compound & symmetry & system & method & remark & result \\
\hline
2H-NbSe2 & - & - & PBEsol+DMFT & - & largest lasting moment of a d shell in the paramagnet 0.288 μB; largest instantaneous moment of a d shell 1.714 μB \\
YbH2O2Cl & P21/m & (0 1 0) slab, 5.3 Å slab & SOGGA & 4f levels left out & electron affinity 2.8 eV \\
Zr3S4Te2 & P3m1 & neutral vacant Zr site (site 3 of 3), 36-atom host supercell & HSE06+D3(BJ) & doubtful: the cell, or its vacuum, may be too small for this result & density of states within about 0.4 eV of the Fermi level 0.149 states/eV per atom \\
SrRhIrGe2 & I-4m2 & neutral Ge antisite on the Rh site, 25-atom host supercell & DFT-PBEsol & - & density of states within about 0.4 eV of the Fermi level 0.400 states/eV per atom \\